First-principles data

Calculations on Ge1 O4 Sn1 (I-4m2) with PBEsol+D3(BJ) yield a computed E<sub>gap</sub> of 1.10 eV.
With PBEsol, we obtain for the Ca-Hf-Ir-Al compound CaHfIr<sub>2</sub>Al (I-4m2) an electron-phonon resistivity at 300 K of 24.7 uOhm cm.